Simulation summary

r2SCAN on HSE06 geometries gives a pair made of P on the Si site and P on the Si site in β-silicon nitride (spin-1/2 center with charge +1 and roughly C1 symmetry) (remark: this charge is never the stable one) a spin population summed over all N atoms of 0.43 electrons, a spin population summed over all P atoms of 0.49 electrons and a spin population summed over all Si atoms of 0.08 electrons.